With r2SCAN meta-GGA, we obtain for TbSF (P4/nmm) an isochoric specific heat at 298 K of 0.321 J/(g K).